WMoIr2Ni4 [Amm2] by HSE06 (remark: doubtful: it includes the strain energy of another functional's geometry) -> ΔH_f -0.1 eV per atom
Hf3SnO8 [Cmmm] by SevenNet-0 (machine-learned potential) -> ΔH_f -3.0 eV per atom
VTi5ZrN7 [R3m] by AM05 (remark: doubtful: it includes the strain energy of another functional's geometry) -> ΔH_f -1.7 eV per atom
C12H8AuN5O3 [C2] by PBEsol (remark: doubtful: it includes the strain energy of another functional's geometry) -> ΔH_f 0.0 eV per atom
Ag6GeSO8 [I41/amd] by revTPSS (remark: doubtful: it includes the strain energy of another functional's geometry) -> ΔH_f -0.7 eV per atom
Rb2ZnCl2Br2 [I4/mmm] by SevenNet-l3i5 (machine-learned potential) -> ΔH_f -1.6 eV per atom
Ta5Al2C3 [R-3m] by PBEsol -> ΔH_f -0.6 eV per atom
MoWZr2S8 [P3m1] by HSE06+D3(BJ) -> ΔH_f -1.2 eV per atom
HgInGa4S8 [P-42m] by LDA (remark: doubtful: it includes the strain energy of another functional's geometry) -> ΔH_f -0.6 eV per atom
Ta5Te2 [I4/mmm] by PET-OMat-S (machine-learned potential) (remark: doubtful: it includes the strain energy of another functional's geometry) -> ΔH_f -0.2 eV per atom
CdSnZn2Te4 [Aem2] by r²SCAN (remark: doubtful: it includes the strain energy of another functional's geometry) -> ΔH_f -0.4 eV per atom
Ta2Nb3Pd [Cmmm] by HSE06 -> ΔH_f -0.1 eV per atom